Ge2SbScTe5 [P3m1, #156], +2% strain along the [1-100] axis, no transverse cell relaxation by GLLB-SC => CBM effective mass 0.19 m0